Calculated properties

According to HSE06, Si3Sb4 [P6_3/m, No. 176] has a mean atomic volume of 31.9 Å^3/atom. According to r²SCAN, IrRhCuGa [F-43m, No. 216] has a ΔE_f of -0.29 eV per atom. At the PBEsol level, CdZn3W4O16 [P2, No. 3] shows a θ_D from the mean sound velocity of 362.0 K. At the rVV10 level, ZrSn2Te6 [C2/m, No. 12] shows a ⟨d⟩ from the Te site to its 3 NNs of 3.048 Å. According to r²SCAN, Cd2GeSe4 [I-42m] (+1.6% biaxial strain in the (001) plane) has a calculated bandgap of 1.74 eV. According to MS-B86bl, CrAu5 [P4/mmm] (remark: not the ground state) has a mean density of states in a window of roughly ±0.2 eV centred on E_F of 0.515 states/eV per atom, a degree of spin polarisation around E_F of 27.86 % and a maximum local spin moment of 3.641 Bohr magnetons. At the r2SCAN+D3(BJ) level, Sn2STeSe2 [Cm] shows a mean atomic volume of 34.4 Å^3/atom. At the RPA@r2SCAN level, PtTeS [P3m1, No. 156] (remark: doubtful: the cell and its end members may not have kept one structure) shows a mixing enthalpy with respect to P-3m1 PtS2 and P-3m1 PtTe2 of 51.78 meV/atom.